Simulation summary

Within optB88-vdW//rev-vdW-DF2, the reaction Ru(acac)* → Ru(CH3C(O)CHC(CH2)O)* + H* on Ru(10-15) (acac: acetylacetonate) (remark: the same calculation in rev-vdW-DF2 missed its lab check) is found to have an energy barrier for the surface reaction from the adsorbed initial state of 0.47 eV.

the reaction MoCpCl* → MoCl* + (Cp)* on Mo(110) was studied in optB88-vdW//rev-vdW-DF2 (remark: the same calculation in rev-vdW-DF2 missed its lab check), where its energy barrier for the surface reaction from the adsorbed initial state equals 0.40 eV.